Calculations on Sc2Mg2Hf (space group I4/mmm) with r2SCAN yield a K0 of 57 GPa.
Calculations on TiIrCuAl (space group F-43m) with r2SCAN yield a K0 of 196 GPa.